delafossite PdCoO2 (R-3m), Cu substituting for Pd, 1 in 7 by hybrid DFT (HSE06) → energy of substitution 0.22 eV
HfZrTa4Mo2C6 (Pm) by HSE12s → D(E) averaged from about 0.4 eV below to about 0.4 eV above EF 0.181 states/eV per atom
Co5Cu (Pmn2_1), Co-site Fe (next to 10 Co and 2 Cu), x_Fe = 5% by DFT (PBEsol) → lattice parameter a 2.467 Å, b-axis length 12.02 Å, lattice constant c 4.277 Å, mean distance between the dopant and its 12 nearest neighbours 2.470 Å, change in average atomic volume 0.318 %
RuFeCoGa (F-43m), Co-site Pd, site fraction 1/8 by DFT (PBEsol) → D(E) averaged from about 0.4 eV below to about 0.4 eV above EF 0.716 states/eV per atom, spin polarization near the Fermi level 16.92 %, highest spin moment of any atom 2.861 μB